EAM (force field) predicts that W4Ag [I4/m] has a Voigt–Reuss–Hill shear modulus of 120.5 GPa, a Young's modulus (Voigt–Reuss–Hill average) of 312.1 GPa, a C11 of 403.8 GPa, a C12 of 160.0 GPa, a C13 of 185.7 GPa and a C33 of 418.9 GPa.
r2SCAN meta-GGA predicts that GaNbO4 [I-4] has a Voigt–Reuss–Hill shear modulus of 13.97 GPa, a Young's modulus (Voigt–Reuss–Hill average) of 34.85 GPa, a C11 of 47.92 GPa, a C12 of -1.51 GPa and a C13 of 18.23 GPa.
PET-OMAD-S (machine-learned potential) predicts that La2In3Sn [Cm] has a Voigt–Reuss–Hill shear modulus of 25.26 GPa, a Young's modulus (Voigt–Reuss–Hill average) of 65.92 GPa, a Poisson's ratio (Hill) of 0.305, a longitudinal wave speed cL in a polycrystal of 3.479 km s⁻¹, a shear sound speed (polycrystalline) of 1.843 km s⁻¹ and an elastic-constant Debye temperature TD of 203.0 K.
SevenNet-l3i5 (machine-learned potential) gives Ti2Co3Cu [R-3m] a Voigt–Reuss–Hill shear modulus of 55.52 GPa, a Young's modulus (Voigt–Reuss–Hill average) of 151.5 GPa, a C11 of 282.3 GPa, a C12 of 146.5 GPa, a C13 of 139.1 GPa and a C33 of 266.8 GPa.